Simulation summary

Al on W's site beside a vacancy of Se in free-standing monolayer 2H-WSe2 by rev-vdW-DF2 (remark: not checked against measurements) → complex binding energy (energy released on pairing) for neutral pair from neutral constituents 1.08 eV
Sn on B's site beside O on N's site in free-standing monolayer h-BN by r2SCAN+rVV10 (remark: depends on the cell's size; not checked against measurements) → complex binding energy (energy released on pairing) for neutral pair from neutral constituents 5.11 eV